DFT results

bare W(110), ordered monolayer of the amine C6H7N (R-NH2 → RNH2*, R = phenyl), 4.72 molecules per nm², 2 per cell by BEEF-vdW on rev-vdW-DF2 geometries (remark: this kind of calculation missed its lab check; such changes were mostly too negative) → change in work function on coating -2.43 eV
adsorbate-free Cu(100) surface, ordered monolayer of the phosphonic acid C12H11O3P (R-PO(OH)2 → RPO3H* + ½ H2, R = biphenyl-4-yl), grafting density 4.51 molecules/nm², 2 per simulation cell by BEEF-vdW on rev-vdW-DF2 geometries (remark: this kind of calculation missed its lab check; such changes were mostly too negative) → change in work function on coating -1.59 eV